Calculated properties

With r2SCAN+SOC, we obtain for Rh3Ga (Pmmn) a calculated bandgap of 0.0 eV.